DFT results

Zr₄CN₃ (R-3m, rhombohedral); PBEsol; density of states N(E) averaged over approximately E_F ± 0.2 eV: 0.296 states/eV per atom
Mn₂SSe (P-6m2, hexagonal), uniaxial strain ∥ [1-100]: -2%; PBEsol (remark: doubtful); density of states N(E) averaged over approximately E_F ± 0.2 eV: 0.234 states/eV per atom
ZnSiN₂ (zinc silicon nitride) (P-6m2, hexagonal); PBE+D3; density of states N(E) averaged over approximately E_F ± 0.2 eV: 0.273 states/eV per atom; Fermi-surface average of v_F: 5.109 10⁵ m/s
Au₄PbSnP₄ (Amm2, orthorhombic); PBE; density of states N(E) averaged over approximately E_F ± 0.2 eV: 0.342 states/eV per atom
Si2CGe (P-4m2); PBE; density of states N(E) averaged over approximately E_F ± 0.2 eV: 0.078 states/eV per atom
D022 vanadium trialuminide; PBEsol (remark: doubtful); density of states N(E) averaged over approximately E_F ± 0.2 eV: 0.213 states/eV per atom
Mn₆AlGaC₂ (Fm-3m, cubic), ferromagnetic configuration; PBE; density of states N(E) averaged over approximately E_F ± 0.2 eV: 0.715 states/eV per atom; spin polarization ratio near the Fermi energy: -38.47 %; largest single-site spin moment (m_max): 1.336 μ_B
Ta₂MoOs (Fm-3m, cubic), +1.5% isotropic strain within the (001) plane; PBE; density of states N(E) averaged over approximately E_F ± 0.2 eV: 0.273 states/eV per atom; Fermi-surface average of v_F: 5.023 10⁵ m/s; ΔE vs. the undeformed cell: 12.21 meV per atom; average of the two in-plane principal stresses (tension taken as positive): 7.923 GPa
L10 TiGa; r2SCAN; density of states N(E) averaged over approximately E_F ± 0.2 eV: 0.623 states/eV per atom; Fermi-surface average of v_F: 4.674 10⁵ m/s; shear modulus (VRH average): 79.04 GPa; VRH Young's modulus: 196.6 GPa; elastic stiffness c11: 215.1 GPa; elastic stiffness c12: 71.89 GPa
CoCu₃ (R-3m, rhombohedral); r2SCAN; density of states N(E) averaged over approximately E_F ± 0.2 eV: 0.469 states/eV per atom; Fermi-surface average of v_F: 5.745 10⁵ m/s; spin polarization ratio near the Fermi energy: -38.41 %; largest single-site spin moment (m_max): 1.929 μ_B
GeP₂Te₄ (I-4m2, tetragonal), at 3 GPa; PBEsol; density of states N(E) averaged over approximately E_F ± 0.2 eV: 0.423 states/eV per atom
VPtSe₂Te₂ (P2/m, monoclinic), fixed WPtSe₂Te₂ cell; PW91; density of states N(E) averaged over approximately E_F ± 0.2 eV: 0.523 states/eV per atom; spin polarization ratio near the Fermi energy: 40.81 %; largest single-site spin moment (m_max): 1.470 μ_B